First-principles data

r²SCAN+U gives NiCrO$_3$ [R32] a misfit strain for the best symmetry-preserving match to Ni(111) of 0.6 %, an area of the smallest cell lattice-matched to nickel (111) to within 2% of 21 Å², an in-plane strain for the best simple symmetry-conserving match to the nickel (111) substrate of 0.6 % and a misfit strain for the best simple lattice match to Ni(111) of 0.6 %.
r²SCAN+U gives AlCrO$_3$ [R$\bar{3}$] a misfit strain for the best symmetry-preserving match to Ni(111) of 1.3 %, an area of the smallest cell lattice-matched to nickel (111) to within 2% of 21 Å², an in-plane strain for the best simple symmetry-conserving match to the nickel (111) substrate of 1.3 % and a misfit strain for the best simple lattice match to Ni(111) of 1.3 %.